Simulation summary

mBJ run on CuRbC₂ in P4₂/mmc, tetragonal finished: mean electron effective mass = 0.52 m_e
MACE-MPA-0 (machine-learned potential) run on YNiPtB2C in Cmmm, 2 + 2 superlattice finished: bulk modulus = 180 GPa
r²SCAN+D3(BJ) run on ordered Hf₀.₅Zr₀.₅S₁.₇₅Te₀.₂₅ in Cm, monoclinic finished: formation energy = -1.76 eV/atom
GGA-PBEsol run on Zn₂C in Fm3̄m, cubic finished: reflectance at 589 nm = 41.84 %, extinction coefficient at 589 nm = 1.624, refractive index at 193 nm = 1.884, extinction coefficient at 193 nm = 3.042
GAM run on Ni₃Cr in P4/mmm, tetragonal finished: volume = 10.9 Å³/atom
r²SCAN run on CVMo in P3̄m1, trigonal, 4 + 4 superlattice finished: formation energy = -0.35 eV/atom
r²SCAN run on ordered AlGaSe₁.₅S₀.₅Te in Pm, monoclinic, 2 + 2 superlattice (remark: doubtful) finished: hole mass (harmonic mean over directions) = 0.617 m_e
r²SCAN run on ordered Hf₀.₅Zr₀.₅RuN₂ in P2/m, monoclinic finished: density = 10.39 g/cm³, mean distance to the nearest neighbour = 2.190 Å, lattice constant a = 4.879 Å, lattice constant b = 3.293 Å, lattice constant c = 5.703 Å, β of the conventional cell = 112.9 °
MS0 run on ordered In₀.₇₅Ga₀.₂₅Te₀.₂₅Se₀.₂₅S₀.₅ in Pm, monoclinic, 3 + 3 superlattice (remark: doubtful: it includes the strain energy of another functional's geometry) finished: formation energy = -0.42 eV/atom
PET-MAD-S 1.6 (machine-learned potential) run on HgAuAgLi₂Hf in Pm, monoclinic, 1 + 1 superlattice finished: volume = 17.9 Å³/atom
r²SCAN+D3(BJ) run on NbTaCSe₂, 2D sheet, two layers, parallel, Se over Se finished: binding energy of the two layers = 0.364 J/m²
r²SCAN run on Al₂InPSb₂ in Imm2, orthorhombic finished: mean electron effective mass = 0.21 m_e
rVV10 run on LuOBr, 2D sheet, two layers, parallel, Br over O finished: binding energy of the two layers = 0.293 J/m²
GGA-PBEsol run on Ta2Te2Se3S3 in Pm, 1 + 1 superlattice finished: density = 6.912 g/cm³, mean distance to the nearest neighbour = 2.527 Å, lattice constant a = 5.853 Å, lattice constant b = 6.373 Å, lattice constant c = 6.120 Å, β of the conventional cell = 91.07 °
PET-OMat-S (machine-learned potential) run on BaCo2GaAs in Cmme, 2 + 2 superlattice finished: formation energy = -0.39 eV/atom
vdW-DF-C09 run on hcp Ta in P6₃/mmc, hexagonal finished: density of states within about 0.4 eV of the Fermi level = 1.275 states/eV per atom